second transition state in the aqueous cleavage of the Ge-H bond of Ge(GeH3)F2-H (a cluster model of germanium) by HF2⁻, 3 further explicit waters, etchant at 1 mol/L, associative path; at this point: Ge-F forms and 2 H transfers | ωB97M-V/SMD//B3LYP-D4 | WBI(Ge–H_leaving): 0.86 | central Ge atomic charge (IAO): 1.18 e | IAO atomic charge on the departing H atom: -0.16 e | Wiberg index of the developing Ge···F bond: 0.31
second transition state in the aqueous cleavage of the Ge-H bond of Ge(GeH3)2F-H (a cluster model of germanium) by F⁻, 3 further explicit waters, etchant at 1 mol/L, associative path; at this point: Ge-H breaks and H transfer | ωB97M-V/SMD//B3LYP-D4 | WBI(Ge–H_leaving): 0.19 | central Ge atomic charge (IAO): 0.93 e | IAO atomic charge on the departing H atom: -0.25 e
the transition state in the aqueous oxidation of the Ge-H bond of GeH2(SiH3)-H (a cluster model of SiGe) by peracetic acid, 3 further explicit waters, etchant at 1 mol/L, one-step oxidation; at this point: Ge-O forms, H-O forms, Ge-H breaks and O-O breaks | ωB97M-V/SMD//B3LYP-D4 (remark: probably too high, as this functional overestimates saddles with a long O-O bond) | WBI(Ge–H_leaving): 0.66 | central Ge atomic charge (IAO): 0.29 e | IAO atomic charge on the departing H atom: 0.02 e | Wiberg index of the developing Ge···O bond: 0.12
transition state in the aqueous oxidation of the Ge-H bond of GeH(GeH3)2-H (a cluster model of germanium) by H2O2, 2 further explicit waters, etchant at 1 mol/L, one-step oxidation; at this point: Ge-O forms, H-O forms, Ge-H breaks, O-O breaks and 3 H transfers | ωB97M-V/SMD//B3LYP-D4 (remark: probably too high, as this functional overestimates saddles with a long O-O bond) | WBI(Ge–H_leaving): 0.61 | central Ge atomic charge (IAO): 0.19 e | IAO atomic charge on the departing H atom: 0.05 e | Wiberg index of the developing Ge···O bond: 0.13
transition state in the aqueous cleavage of the Ge-H bond of GeH(GeH3)(OH)-H (a cluster model of germanium) by HF2⁻, 3 further explicit waters, etchant at 1 mol/L, direct path with no adduct; at this point: Ge-F forms, Ge-H breaks and H transfer | ωB97M-V/SMD//B3LYP-D4 | WBI(Ge–H_leaving): 0.34 | central Ge atomic charge (IAO): 0.94 e | IAO atomic charge on the departing H atom: -0.28 e | Wiberg index of the developing Ge···F bond: 0.39
intermediate in the aqueous cleavage of the Ge-H bond of Ge(OH)3-H by HF2⁻, 3 further explicit waters, etchant at 1 mol/L, associative path; at this point: adduct | ωB97M-V/SMD//B3LYP-D4 | WBI(Ge–H_leaving): 0.86 | central Ge atomic charge (IAO): 1.49 e | IAO atomic charge on the departing H atom: -0.14 e | Wiberg bond order (WBO) of the new germanium–fluorine bond: 0.42
second transition state in the aqueous cleavage of the Ge-H bond of Ge(SiH3)F2-H (a cluster model of SiGe) by HF, 3 further explicit waters, etchant at 1 mol/L, associative path; at this point: Ge-H breaks and H transfer | ωB97M-V/SMD//B3LYP-D4 | WBI(Ge–H_leaving): 0.31 | central Ge atomic charge (IAO): 1.36 e | IAO atomic charge on the departing H atom: -0.24 e
transition state in the aqueous cleavage of the Ge-H bond of GeH(GeH3)2-H (a cluster model of germanium) by two HF, 3 further explicit waters, etchant at 1 mol/L, its parts already together, direct path with no adduct; at this point: Ge-F forms, Ge-H breaks and 4 H transfers | ωB97M-V/SMD//B3LYP-D4 | WBI(Ge–H_leaving): 0.41 | central Ge atomic charge (IAO): 0.38 e | IAO atomic charge on the departing H atom: -0.17 e | Wiberg index of the developing Ge···F bond: 0.23
second transition state in the aqueous cleavage of the Ge-H bond of Ge(SiH3)2F-H (a cluster model of SiGe) by OH⁻, 3 further explicit waters, etchant at 1 mol/L, associative path; at this point: Ge-H breaks and 2 H transfers | ωB97M-V/SMD//B3LYP-D4 | WBI(Ge–H_leaving): 0.19 | central Ge atomic charge (IAO): 0.83 e | IAO atomic charge on the departing H atom: -0.29 e
transition state in the aqueous oxidation of the Ge-H bond of GeH(GeH3)2-H (a cluster model of germanium) by peracetic acid, 3 further explicit waters, etchant at 1 mol/L, one-step oxidation; at this point: Ge-O forms, H-O forms, Ge-H breaks, O-O breaks and 2 H transfers | ωB97M-V/SMD//B3LYP-D4 (remark: probably too high, as this functional overestimates saddles with a long O-O bond) | WBI(Ge–H_leaving): 0.68 | central Ge atomic charge (IAO): 0.20 e | IAO atomic charge on the departing H atom: 0.01 e | Wiberg index of the developing Ge···O bond: 0.11
first intermediate in the aqueous cleavage of the Ge-H bond of Ge(OH)3-H by F⁻, 3 further explicit waters, etchant at 1 mol/L, associative path; at this point: adduct | ωB97M-V/SMD//B3LYP-D4 | WBI(Ge–H_leaving): 0.85 | central Ge atomic charge (IAO): 1.49 e | IAO atomic charge on the departing H atom: -0.15 e | Wiberg bond order (WBO) of the new germanium–fluorine bond: 0.41
the transition state in the aqueous oxidation of the Ge-H bond of GeH(SiH3)2-H (a cluster model of SiGe) by peracetic acid, 3 further explicit waters, etchant at 1 mol/L, one-step oxidation; at this point: Ge-O forms, H-O forms, Ge-H breaks, O-O breaks and 2 H transfers | ωB97M-V/SMD//B3LYP-D4 (remark: probably too high, as this functional overestimates saddles with a long O-O bond) | WBI(Ge–H_leaving): 0.67 | central Ge atomic charge (IAO): 0.10 e | IAO atomic charge on the departing H atom: 0.03 e | Wiberg index of the developing Ge···O bond: 0.11